Q: What does r2SCAN+rVV10 give for C11H12O4 [Cc]?
A: The E_f is -0.29 eV atom⁻¹.